[HSE06] InCuAuTi (No. 216), (110) surface plane, 4.5 Å thick (remark: doubtful: it includes the strain energy of another functional's geometry): surface energy = 1.15 J/m2
[PBEsol] Ni3Ga2Al (P4/mmm), (110) surface, 6.1 Å film: surface energy = 1.47 J/m2
[PBEsol] Ni2AgAl3 (P4/mmm), (110) surface, 8.1 Å film: surface energy = 1.53 J/m2
[r2SCAN] NbTi2 (No. 139), (001) surface plane, 13.1 Å thick: surface energy = 1.69 J/m2
[HISS] Zn4CdS2Te3 (No. 8), (010) surface plane, 6.2 Å thick (remark: doubtful: it includes the strain energy of another functional's geometry): surface energy = 0.36 J/m2
[PET-OMat-S (machine-learned potential)] Zr6Fe7 (R-3m), (10-11) surface, 12.7 Å film: surface energy = 1.95 J/m2
[PET-OMat-S (machine-learned potential)] Mo5V6Ti (No. 65), (010) surface plane, 12.9 Å thick: surface energy = 2.55 J/m2
[PET-OMat-S (machine-learned potential)] Sn4AuNi2 (No. 166), (10-11) surface plane, 7.2 Å thick: surface energy = 0.67 J/m2
[r2SCAN+SOC] Cu2ThP2 (No. 164), (11-20) surface plane, 5.9 Å thick (remark: doubtful: it includes the strain energy of another functional's geometry): surface energy = 1.21 J/m2
[r2SCAN] GaInPd2Ca (No. 129), (100) surface plane, 6.5 Å thick: surface energy = 0.95 J/m2
[HSE06] Mo4TaTi (No. 65), (100) surface plane, 6.7 Å thick (remark: doubtful: it includes the strain energy of another functional's geometry): surface energy = 3.14 J/m2
[PBEsol] FeHfGe (No. 139), (100) surface plane, 3.7 Å thick: surface energy = 2.31 J/m2
[r2SCAN] CuNiLa2O6 (No. 148), (11-20) surface plane, 5.4 Å thick: surface energy = 1.10 J/m2
[MS-B86bl] Nb4Ta2CN5 (No. 12), (100) surface plane, 11.3 Å thick (remark: doubtful: it includes the strain energy of another functional's geometry): surface energy = 2.30 J/m2
[MACE-MPA-0 (machine-learned potential)] Co2Fe3 (No. 123), (110) surface plane, 7.9 Å thick: surface energy = 2.44 J/m2
[HSEsol] GdRu2B2 (Fddd), (010) surface, 4.4 Å film (remark: doubtful: it includes the strain energy of another functional's geometry): surface energy = 2.25 J/m2